{"compound": "gallium(II) sulfide", "space_group": "#166", "system": "Cr_S, with 25% chromium", "method": "PBEsol+DMFT", "largest screened d-shell local moment in the paramagnetic phase [μ_B]": 1.364, "largest instantaneous d-shell moment m_inst [μ_B]": 2.447}
{"compound": "Al₃MnY₃Si₂", "space_group": "#189", "method": "PBEsol+DMFT", "remark": "not the ground state", "largest screened d-shell local moment in the paramagnetic phase [μ_B]": 2.334, "largest instantaneous d-shell moment m_inst [μ_B]": 2.798}